Formula, System, Method, Remark, Core-level Si 2p3/2 binding-energy shift (relative to Si bonded to 2 N and 2 C in gaseous SiMe2(NMe2)2) [eV], Initial-state part of the Si 2p3/2 shift (relative to Si bonded to 2 N and 2 C in gaseous SiMe2(NMe2)2) [eV], Final-state (screening) part of the Si 2p3/2 shift (relative to Si bonded to 2 N and 2 C in gaseous SiMe2(NMe2)2) [eV]
α-cristobalite SiO2 (101) with silanol number αOH = 4.9 nm⁻² (single silanols), "Si atom (in C5H13OSi; bonded to O and 2 C, and to O of the surface) of the adsorbed product of the step O-SiMe2(NMe2)* + iPrOH → O-SiMe2(OiPr)* + HNMe2 (earlier: SiMe2(NMe2)2 binds at O-H and loses NMe2 as HNMe2), coverage 0.61 × 10¹⁴ cm⁻²", r2SCAN ΔSCF on r2SCAN+rVV10 geometries, not checked against measurements; the product may have lower forms, 1.62, 1.92, -0.30